First-principles data

| Formula | Symmetry | Functional | Calculated band-gap energy [eV] |
|---|---|---|---|
| Mg4Ce2PtCu | No. 6 | PBEsol+SOC | 0.00 |